At the RPBE//rev-vdW-DF2 level, CH3CH on Ru(10-11) (remark: the same calculation in rev-vdW-DF2 missed its lab check; some starts fell apart, so it may be short-lived) shows a reaction energy of formation from gaseous CH4 and gaseous H2 of 1.46 eV.

At the r2SCAN+rVV10//rev-vdW-DF2 level, the reaction ScHCp2* + H* → ScCp2* + H2* on Al/Sc-terminated Al3Sc(111) (remark: this method puts whole depositions too far uphill) shows a reaction energy with each species adsorbed separately of 0.64 eV.

According to r2SCAN+rVV10, monoclinic (P21/c) HfO2 with La on 6.25% of the cation sites, Sc on 6.25% of the cation sites and compensating vacancies on 3.12% of the O sites (stress-free, one quasi-random Hf28La2Sc2O62 cell) has a mean Z* of La of 4.23 e, a mean Z* of Hf of 5.09 e, a mean Z* of Sc of 3.89 e and a mean Z* of O of -2.56 e.

At the PBEsol + non-self-consistent spin-orbit coupling on rescaled r2SCAN geometries level, a free-standing 0.75 nm thick (100) film of ruthenium monoaluminide (Pm-3m, No. 221) (5 atomic layers, symmetric Al termination) shows a density of states at the Fermi level of 0.203 states/(eV atom).